YScCuS₂Te₂O₁₄ [P1, no. 1]; GGA-PBEsol (remark: doubtful); electron effective mass 3.80 m₀
Ta₂CrS₆ [C2/m, no. 12], neutral S vacancy (next to 2 Cr and 1 Ta), 36-atom supercell; GGA-PBEsol; electronic DOS in a window of about ±0.4 eV centered on the Fermi energy 0.301 states/eV per atom; degree of spin polarisation around EF -18.76 %; net spin magnetic moment per cell 10.6 μB; maximum atom-resolved spin moment 3.372 μB
LaYInGa [F4̄3m, no. 216]; r2SCAN+SOC; electronic DOS in a window of about ±0.2 eV centered on the Fermi energy 0.468 states/eV per atom; average Fermi velocity 4.968 10⁵ m/s
rock-salt chromium mononitride [Fm3̄m, no. 225]; PBEsol+SOC (remark: not the ground state); total magnetic moment per atom 0.93 Bohr magnetons per atom